Hg3In4I4 (P-1) by r²SCAN+rVV10 => mean Bader atomic volume of mercury 33.1 Å³, mean Bader atomic volume of indium 26.4 Å³, mean Bader atomic volume of iodine 42.4 Å³
hexagonal YScCSe (P$\bar{6}$m2, No. 187) by r2SCAN => average net Bader charge per Y atom 1.84 e, average net Bader charge per Sc atom 1.77 e, average net Bader charge per C atom -2.23 e, average net Bader charge per Se atom -1.37 e